When beta-VTeO4 in #14 is calculated with r²SCAN, the enthalpy of formation is -1.88 eV per atom.
When MgMn2(PO4)2 in P-1 is calculated with r2SCAN+U, the ρ is 3.43 g/cm³ and the decomposition energy (negative if stable) is 33 meV per atom.
We ran r2SCAN+rVV10 on tetragonal LaAgIn5 in #123 and found that its volume per atom is 25.4 Å^3/atom.
When double perovskite La2MnTiO6 is calculated with r2SCAN+U, the shear modulus G is 72 GPa and the elastic modulus (E) is 188 GPa.
When monoclinic Ba2MnO3 in #15 is calculated with r2SCAN+U, with HSE06's ε∞, the highest zone-centre vibrational frequency including the LO shift is 612 cm-1 and the static birefringence is 0.514.
When the (010) surface of Ag2CdSiTe3S in Cm is calculated with r²SCAN, the E_surf is 0.36 J/m2.
We ran r2SCAN+rVV10 on the (010) surface of InNb3O9 in Pc and found that its E_surf is 1.11 J/m2.
When hexagonal Mg2PtSi in #194 is calculated with Ziman's formula (on r2SCAN's electron-phonon coupling, with PBEsol's spin-orbit correction), the phonon-limited TCR at 300 K (r2SCAN, including any SOC correction) is 0.377 % per K.
We ran HSE06 on orthorhombic MgCd2O3 in #36 (temperature: 300) and found that its lattice contribution to the thermal conductivity at 300 K, maximum over all directions (Boltzmann transport, HSE06) is 13.23 W/mK, its directionally averaged lattice thermal conductivity κ_L of the isotopically pure crystal at 300 K from the HSE06 phonon BTE is 11.38 W/mK, its Γ_4ph/Γ_total of heat-carrying modes (300 K, BTE, HSE06) is 8.0 %, its κ-weighted median phonon MFP (HSE06, BTE, 300 K) is 109.7 nm, its aa component of the lattice thermal conductivity tensor at 300 K (phonon Boltzmann equation, DFT-HSE06) is 9.05 W/mK and its lattice thermal conductivity κ_b at 300 K from HSE06 BTE calculations is 10.83 W/mK.
We ran r²SCAN on cubic ZrW7 in #229 and found that its volume per atom is 16.4 Å^3/atom.
When cubic Er6Cu16Al7 in #225 is calculated with r²SCAN, the ρ is 8.14 g/cm³, the decomposition energy (negative if stable) is -10 meV per atom and the electronic DOS g(E_F) is 0.45 per eV per atom.
We ran a fit to the RPA's screening (on r2SCAN's bands) on tetragonal AgCd2AlS4 in #121 and found that its screening wavenumber is 1.25 Å⁻¹.
When LaCu3Cr4O12 in Im-3 is calculated with r2SCANh, the net magnetic moment μ is 0.00 Bohr magnetons per atom.
When tetragonal Y4GeS3 in #139 is calculated with r²SCAN, the r2SCAN square-wire resistivity ρ (w = 8 nm, T = 300 K, any SOC correction included) is 36.8 μΩ-cm, the electron transport relaxation time τ_tr at 300 K (Drude model, r2SCAN, incl. any SOC correction) is 10.9 fs, the r2SCAN Ziman electron-phonon resistivity at 77 K, SOC-corrected where applicable is 2.94 μΩ-cm, the r2SCAN plasma energy including any spin-orbit correction is 4.65 eV, the phonon-limited TCR at 300 K (r2SCAN, including any SOC correction) is 0.369 % per K and the ratio of the largest to the smallest principal resistivity is 1.07.
We ran r2SCAN+U, with HSE06's ε∞ on orthorhombic Mg2MnTiO5 in #46 and found that its highest zone-centre vibrational frequency including the LO shift is 804 cm-1 and its maximum principal refractive index n_max is 1.99.
We ran r2SCAN+rVV10 on La3As2O in Pnma and found that its calculated VBM–CBM gap is 0.00 eV.
When ZnSc2O2 in I4/mmm is calculated with r2SCAN with the coupling to phonons, the Sommerfeld coefficient γ (r2SCAN, SOC-corrected where applicable) is 2.56 mJ/(mol K²).
We ran perturbation theory (r2SCAN) on AlSiCN in P3m1 and found that its electronic dielectric constant supplied to AMSET is 5.4.
We ran PBEsol on BaZn2O3 in Cmc21 and found that its B_0 is 101 GPa.
We ran r²SCAN on orthorhombic NbAl2 in #62 and found that its enthalpy of formation is -0.42 eV per atom.
We ran AMSET without the carriers' screening of phonons (r2SCAN's bands fitted to HSE06's, with spin-orbit coupling) on β-NaFeO2-type zinc germanium nitride and found that its ratio of POP to total scattering rate for electrons in the pristine crystal at T = 300 K is 84 %, its thermoelectric power factor (PF) anisotropy ratio, best/worst axis, with electron doping optimised for the best axis (AMSET, T = 300 K) is 1.0, its AMSET power factor at 300 K and optimal electron doping along the most favourable axis is 4.3 μW/(cm K²), its electron conductivity σ_n at 300 K (10¹⁹ electrons/cm³, AMSET) is 297 S/cm and its AMSET-calculated mobility at 300 K for an electron concentration of 10¹⁹ cm⁻³ is 185 cm² V⁻¹ s⁻¹.
We ran r²SCAN on the (010) orthorhombic Y2Ni surface in #62 (NM calculation) and found that its E_surf is 1.04 J/m2.
We ran vdW-DF-cx on rock-salt zirconium nitride and found that its enthalpy of formation is -1.98 eV per atom. Experimentally, it has a formation enthalpy of -87 kcal/mol (298 K).
When Sr2CoSi2O7 in P-421m is calculated with r2SCAN+U, the largest d_33 over all crystal orientations is 0.056 pC/N, the maximum longitudinal piezoelectric constant e_33 is 0.00 C/m², the maximum e31,f is 0.10 C/m², the piezoelectric d coefficient for hydrostatic loading is 0.0 pC/N and the maximum shear piezoelectric coefficient is 1.9 pC/N.